Computed values

* H interstitial close to the Ge(001)/Al₂O₃ interface, 2.2 Å into the Ge from interface 2, the lower (001) face of Ge against Al2O3, bonded to 1 O at charge +1, bonded to 1 Ge at charge -1, Fermi level at the VBM of Ge, against H2 molecules: r2SCAN meta-GGA (remark: one site in one model; not checked against measurements) formation energy (charge 0) 1.11 eV, formation energy (charge -1) 1.26 eV
* SiHOC(CH3)(CHC(CH3)(O)) adsorbed on Ir(100): optB88-vdW//rev-vdW-DF2 (remark: the same calculation in rev-vdW-DF2 missed its lab check) formation energy (against CH4(g), H2O(g), SiH4(g) and H2(g)) 1.16 eV
* atomic H adsorbed on Si-terminated tetragonal WSi2(112) precovered with 4.8 Cl per nm², 1.24 nm² cell: optB88-vdW//rev-vdW-DF2 (remark: the same calculation in rev-vdW-DF2 missed its lab check on clean surfaces) formation energy (against H2(g)) -0.21 eV, change in adsorption energy from the clean surface (positive if weaker) 0.37 eV
* H interstitial near the amorphous Al₂O₃/amorphous Si₃N₄ interface, 0.5 Å into the amorphous Al2O3 from interface 2, bonded to 1 O at charge +1, bonded to 2 Al at charge -1, Fermi level at the VBM of amorphous Si3N4, against H2 molecules: HISS (remark: one site in one model; its depth differs with its charge; not checked against measurements) formation energy (charge +1) -1.40 eV, formation energy (charge -1) 3.14 eV
* Me-amd adsorbed on Ru(10-15) precovered with 23.6 B per nm², 1.35 nm² cell, Me-amd: N,N'-dimethylacetamidinate: r2SCAN+rVV10//rev-vdW-DF2 (remark: the same calculation in rev-vdW-DF2 missed its lab check on clean surfaces; the surface itself rearranges; the layer rearranges into a higher form than its reference, and a lower one may exist; the search may have missed a lower arrangement of the layer) formation energy (against CH4(g), NH3(g) and H2(g)) 1.64 eV, change in adsorption energy from the clean surface (positive if weaker) -0.59 eV
* CH₃CH₂O* on hfac-precovered Rh(111) (1.3 hfac/nm²), 1.57 nm² cell, hfac: hexafluoroacetylacetonate: r2SCAN+rVV10//rev-vdW-DF2 (remark: the same calculation in rev-vdW-DF2 missed its lab check on clean surfaces; the slab's lower magnetic state isn't used) formation energy (against CH4(g), H2O(g) and H2(g)) 0.98 eV
* interstitial C near the interface of Al2O3 on 4H-SiC(0001), 1.1 Å into the amorphous Al2O3 from interface 1, the Si face, (0001), of 4H-SiC against Al2O3, bonded to 1 Al + 2 O at charge +2, bonded to 3 Al + 1 O at charge -2, Fermi level at the VBM of 4H-SiC, against graphite: HISS (remark: one site in one model; not checked against measurements) formation energy (charge +2) 0.77 eV
* Al vacancy near the interface of Si₃N₄ on polar Al₀.₂₅Ga₀.₇₅N surfaces, 1.4 Å into the Al0.25Ga0.75N from interface 2, the N face, (000-1), of Al0.25Ga0.75N against Si3N4, at a site bonded to 4 N, Fermi level at the VBM of Al0.25Ga0.75N, against fcc Al: HSE06 hybrid DFT (remark: one site in one model; includes a wider rearrangement of the stack; a broken-symmetry spin state; a hybrid's energy for a metal is a doubtful reference; not checked against measurements) formation energy (charge 0) 8.46 eV
* ZrF adsorbed on Al-terminated D023-ZrAl3(110): optB88-vdW//rev-vdW-DF2 (remark: the same calculation in rev-vdW-DF2 missed its lab check) formation energy (against Zr(s), HF(g) and H2(g)) -2.13 eV
* vacant O site near the boundary between non-crystalline ZrO₂ and non-crystalline Al₂O₃, 2.0 Å into the amorphous ZrO2 from interface 1, at a site bonded to 3 Zr, Fermi level at the VBM of amorphous ZrO2, against O2 molecules: r2SCAN meta-GGA (remark: one site in one model; the defect moves or rebonds away from this site; not converged with the cell's size; a lower structure may be missing; not checked against measurements) formation energy (charge +2) -0.58 eV
* H adatom on CsCl-type RuSi(110) with a mixed Ru/Si termination and a preadsorbed Cl coverage of 3.1 nm⁻², 0.97 nm² cell: optB88-vdW//rev-vdW-DF2 (remark: the same calculation in rev-vdW-DF2 missed its lab check on clean surfaces) formation energy (against H2(g)) -0.22 eV, change in adsorption energy from the clean surface (positive if weaker) -0.03 eV
* MoO(PhEt) adsorbed on Mo(321) precovered with 13.2 O per nm², 1.67 nm² cell, PhEt: ethylbenzene: RPBE//rev-vdW-DF2 (remark: the same calculation in rev-vdW-DF2 missed its lab check on clean surfaces; the layer has a lower arrangement that the search missed) formation energy (against Mo(s), CH4(g), H2O(g) and H2(g)) 7.97 eV
* vacant O site near the boundary between non-crystalline La₂O₃ and non-crystalline HfO₂, 2.2 Å into the amorphous HfO2 from interface 2, at a site bonded to 4 Hf, Fermi level at the VBM of amorphous La2O3, against O2 molecules: HISS (remark: one site in one model; the defect moves or rebonds away from this site; not converged with the cell's size; a lower structure may be missing; not checked against measurements) formation energy (charge +2) -1.60 eV
* PH₂ on the Co/Si-terminated (110) surface of CoSi₂: optB88-vdW//rev-vdW-DF2 (remark: the same calculation in rev-vdW-DF2 missed its lab check) formation energy (against PH3(g) and H2(g)) -1.15 eV
* H_i near the nitrided SiO₂/4H-SiC(112̄0) interface, 0.2 Å into the 4H-SiC from interface 1, bonded to 1 N at charge +1, bonded to 1 Si at charge -1, Fermi level at the VBM of 4H-SiC, against H2 molecules: HISS (remark: one site in one model; not checked against measurements) formation energy (charge +1) -1.77 eV, formation energy (charge 0) 2.69 eV, formation energy (charge -1) 4.25 eV
* amorphous Ga-Zn-O (Ga:Zn = 2:1) containing one interstitial O₂ molecule, mean over sites beside voids, Fermi level at the conduction band minimum, against O2 gas: r2SCAN meta-GGA (remark: a learned potential made the glass; not checked against measurements, and a related check on crystals missed; without dispersion) formation energy (charge 0) 0.31 eV, formation energy (charge -1) -0.41 eV, formation energy (charge -2) -1.04 eV
* Sc(N(CH3)2)2 adsorbed on Sc/Si-terminated ScSi(010) (axes c < a < b): r2SCAN+rVV10//rev-vdW-DF2 (remark: the same calculation in rev-vdW-DF2 missed its lab check) formation energy (against Sc(s), CH4(g), NH3(g) and H2(g)) 1.30 eV
* Si vacancy near the SiO₂/Si₀.₇₅Ge₀.₂₅(110) interface (Si₀.₇₅Ge₀.₂₅ strained to Si), 6.5 Å into the Si0.75Ge0.25 from interface 2, at a site bonded to 2 Ge + 2 Si, Fermi level at the VBM of Si0.75Ge0.25, against Si: r2SCAN meta-GGA (remark: one site in one model; the defect moves or rebonds away from this site; not checked against measurements) formation energy (charge -3) 5.16 eV
* CHOH adsorbed on Al/Cu-terminated θ-CuAl2(101): r2SCAN+rVV10//rev-vdW-DF2 (remark: the same calculation in rev-vdW-DF2 missed its lab check) formation energy (against CH4(g), H2O(g) and H2(g)) 1.89 eV
* AuAl₂ (Fm3̄m), V_Al⁰: optB86b-vdW on r2SCAN geometries (remark: not checked against measurements) formation energy (against bulk Al) 1.74 eV
* silicon vacancy close to the Si(001)/Si₂N₂O interface, 5.2 Å into the Si from interface 1, at a site bonded to 4 Si, Fermi level at the VBM of Si, against Si: HSE06 hybrid DFT (remark: one site in one model; not checked against measurements) formation energy (charge +2) 3.61 eV, formation energy (charge 0) 3.23 eV
* interstitial B near the interface of HfO2/SiO2 on Si(001) (model 2), 0.0 Å into the amorphous SiO2 from interface 3, the second interface of SiO2 with HfO2, bonded to 2 O at charge +3, bonded to 2 Hf + 1 O at charge -1, Fermi level at the VBM of Si, against α-rhombohedral B: HSE06 hybrid DFT (remark: one site in one model; not checked against measurements) formation energy (charge 0) 3.40 eV
* N(CH₃)₂ on η2-CuAl(001) with mixed Al/Cu termination (cell axes ordered b < c < a): RPBE//rev-vdW-DF2 (remark: the same calculation in rev-vdW-DF2 missed its lab check) formation energy (against CH4(g), NH3(g) and H2(g)) 1.76 eV
* Al(CH₃)F adsorbed on the Al-terminated NiAl(100) surface: rev-vdW-DF2 (remark: this method missed its lab check) formation energy (against Al(s), CH4(g), HF(g) and H2(g)) -2.31 eV